Q: What does LAK + Boltzmann transport with a constant relaxation time give for CaNi12B6 [R-3m, no. 166] (relaxed using the r2SCAN functional) (remark: the same calculation in r2SCAN missed its lab check on Hall coefficients for a constant mean free path)?
A: The ordinary weak-field Hall coefficient at 295 K (negative if electron-like) (field along a) is -0.791 ×10⁻¹⁰ m³/C, the ordinary weak-field Hall coefficient at 295 K (negative if electron-like) (field along c) is 0.314 ×10⁻¹⁰ m³/C and the ordinary weak-field Hall coefficient at 295 K (negative if electron-like) (averaged over directions) is -0.423 ×10⁻¹⁰ m³/C.

Task: estimate the r2SCAN + SOC + Boltzmann transport with a constant relaxation time result for RbAu4In6 [P-6m2, no. 187] (relaxed using the r2SCAN functional) (remark: the same calculation in r2SCAN missed its lab check on Hall coefficients for a constant mean free path).
Answer: ordinary weak-field Hall coefficient at 295 K (negative if electron-like) (field along a) 1.90 ×10⁻¹⁰ m³/C, ordinary weak-field Hall coefficient at 295 K (negative if electron-like) (field along c) 6.21 ×10⁻¹⁰ m³/C and ordinary weak-field Hall coefficient at 295 K (negative if electron-like) (averaged over directions) 3.34 ×10⁻¹⁰ m³/C

Task: estimate the LAK + Boltzmann transport with a constant relaxation time result for BaPt4Ge12 [Im-3] (r2SCAN structure) (remark: the same calculation in r2SCAN missed its lab check on Hall coefficients for a constant mean free path).
Answer: ordinary weak-field Hall coefficient at 295 K (negative if electron-like) 3.60 ×10⁻¹⁰ m³/C

Task: estimate the r2SCAN + Boltzmann transport with a constant relaxation time result for C14 WBe2 [P6_3/mmc, no. 194] (relaxed using the r2SCAN functional) (remark: this method missed its lab check on Hall coefficients for a constant mean free path; the mean Hall coefficient's sign depends on the scattering that is assumed).
Answer: ordinary weak-field Hall coefficient at 295 K (negative if electron-like) (field along a) -2.84 ×10⁻¹⁰ m³/C, ordinary weak-field Hall coefficient at 295 K (negative if electron-like) (field along c) 1.17 ×10⁻¹⁰ m³/C and ordinary weak-field Hall coefficient at 295 K (negative if electron-like) (averaged over directions) -1.50 ×10⁻¹⁰ m³/C